r2SCAN gives an In atom (bonded to 6 O; 3.16 Å from the defect) at interstitial H (charge -1; as H on metal; nearest metals Zn at 1.6 Å, In at 1.9 Å, Zn at 2.7 Å, Zn at 3.0 Å and Zn at 3.1 Å) in In-Zn-O in the amorphous phase (In:Zn at. ratio 1:3) (remark: not checked against measurements; a learned potential made the glass; usually not the lowest form at this charge; without the cell's charged background, about 0.2 eV higher per unit of positive charge; with the core hole its sign may differ) an initial-state contribution to the In 1s binding energy shift from the average over In atoms in the defect-free film of -0.07 eV and an initial-state chemical shift of the In 1s XPS binding energy from the same atom's defect-free value of -0.20 eV.